| compound | space group | case | theory | remark | result |
|---|---|---|---|---|---|
| β-Si₃N₄ | - | S interstitial (Sᵢ), in the lowest form on its migration path | GGA-PBEsol | a rival form or path lies close; not checked against measurements | relaxation volume (charge -2, Fermi level at the valence band top) 2.4 Å³; relaxation volume (charge -2, Fermi level at the conduction band bottom) -1.9 Å³ |
| InGaZnO4 | P2/m | Li on Zn's site next to W on In's site, with its cations ordered, in its lowest form at each charge | DD-r2SCAN | not checked against measurements | relaxation volume (charge +2, Fermi level at the valence band top) 3.6 Å³; relaxation volume (charge +2, Fermi level at the conduction band bottom) 10.9 Å³; slope of the formation energy with tensile biaxial strain in the (001) plane (charge +2, Fermi level at the valence band top) 195 meV/%; slope of the formation energy with tensile strain under uniaxial stress along [100] (charge +2, Fermi level at the valence band top) -15 meV/% |
| hexagonal Ru | #194 | Se substitutional (Se_Ru) | r²SCAN | - | relaxation volume (216-site supercell) 2.8 Å³; distance from the defect atom to the nearest Ru atom 2.68 Å; Bader charge of the Se defect atom -0.34 e |
| C-type Y₂O₃ | - | Si interstitial (Siᵢ), in the lowest form on its migration path | r²SCAN | an unsure charge correction; not checked against measurements | relaxation volume (charge +4, Fermi level at the valence band top) 21.8 Å³; relaxation volume (charge +4, Fermi level at the conduction band bottom) 39.2 Å³ |
| beta-Ga2O3 | C2/m | interstitial Na, in the lowest form on its migration path | HSE | not checked against measurements | relaxation volume (charge +1, Fermi level at the valence band top) 11.2 Å³; relaxation volume (charge +1, Fermi level at the conduction band bottom) 18.6 Å³ |
| L12 Al₃Sc | - | Be substituting for Sc (Be_Sc) | r²SCAN | not checked against measurements | relaxation volume -5.7 Å³; slope of the formation energy with tensile biaxial strain in the (001) plane (minimum over orientations) 51 meV/%; slope of the formation energy with tensile biaxial strain in the (001) plane (maximum over orientations) 56 meV/%; slope of the formation energy with tensile strain under uniaxial stress along [100] (minimum over orientations) 19 meV/%; slope of the formation energy with tensile strain under uniaxial stress along [100] (maximum over orientations) 23 meV/% |
| baddeleyite (ZrO₂) | - | Re substituting for Zr (Re_Zr), in its lowest form at each charge | r²SCAN | not checked against measurements | relaxation volume (charge +2, Fermi level at the valence band top) -6.6 Å³; relaxation volume (charge +2, Fermi level at the conduction band bottom) -6.4 Å³ |
| monoclinic ordered Hf₀.₅Zr₀.₅O₂ | #7 | C–Al complex (C_O–Al_Hf), an ordered alloy, in its lowest form at each charge | HSE | not checked against measurements | relaxation volume (charge 0) 4.5 Å³ |
| wurtzite AlN | #186 | vacancy–Zn complex (Vac_N–Zn_Al), in its lowest form at each charge | r²SCAN | not checked against measurements | relaxation volume (charge +2, Fermi level at the valence band top) 10.3 Å³; relaxation volume (charge +2, Fermi level at the conduction band bottom) 23.8 Å³; slope of the formation energy with tensile biaxial strain in the (001) plane (charge +2, Fermi level at the valence band top) -34 meV/%; slope of the formation energy with tensile strain under uniaxial stress along [100] (charge +2, Fermi level at the valence band top, minimum over orientations) -26 meV/%; slope of the formation energy with tensile strain under uniaxial stress along [100] (charge +2, Fermi level at the valence band top, maximum over orientations) -5 meV/% |
| monoclinic HfO2 | P21/c | Si on Hf's site next to interstitial Cu, in its lowest form at each charge | DD-r2SCAN | not checked against measurements | relaxation volume (charge +3, Fermi level at the valence band top) 0.8 Å³; relaxation volume (charge +3, Fermi level at the conduction band bottom) 4.6 Å³; slope of the formation energy with tensile biaxial strain in the (001) plane (charge +3, Fermi level at the valence band top) 120 meV/%; slope of the formation energy with tensile strain under uniaxial stress along [100] (charge +3, Fermi level at the valence band top) 87 meV/% |
| CoSi2 | Fm-3m | P on Si's site | r²SCAN | - | relaxation volume (192-site supercell) -1.1 Å³; distance from the defect atom to the nearest Co atom 2.24 Å; Bader charge of the P defect atom -0.36 e |
| 4H-SiC | - | vacancy–B complex (Vac_C–B_C), in the lowest form on its migration path | HSE | a rival form or path lies close; not checked against measurements | relaxation volume (charge +1, Fermi level at the valence band top) 4.1 Å³; relaxation volume (charge +1, Fermi level at the conduction band bottom) 4.4 Å³ |